InGaZnO$_{4}$ (amorphous), O atom (bonded to 1 In and 3 Ga; 2.63 Å from the defect) at an O vacancy holding two H (charge +2; as one H on metal and a hydroxyl; the missing O was bonded to 2 In, 1 Ga and 1 Zn; nearest metals In at 2.0 Å, Zn at 2.1 Å, Ga at 2.3 Å, In at 2.8 Å and Zn at 3.2 Å)
functional: r²SCAN
remark: not checked against measurements; a learned potential made the glass; without the cell's charged background, about 0.2 eV higher per unit of positive charge; with the core hole its sign may differ
O 1s XPS binding energy shift (initial-state approximation) referenced to the mean of all O sites in the defect-free film: 0.46 eV
O 1s binding energy shift without final-state effects, relative to the same atom in the absence of the defect: 0.12 eV